Q: What does HSE06 hybrid DFT give for the N-vacancy pair (N$_{\mathrm{O}}$–V$_{\mathrm{O}}$) in monoclinic hafnium(IV) oxide (charge-state-specific ground-state geometry) (remark: not checked against measurements)?
A: The (1+/0) defect level above the top of the valence band is 4.05 eV, the pressure dependence of the (+1/0) level above E$_V$, d(E$_T$ − E$_V$)/dP is -5 meV/GPa and the shift per unit pressure of the (+1/0) trap depth measured from the conduction band edge, E$_C$ − E$_T$ is 5 meV/GPa.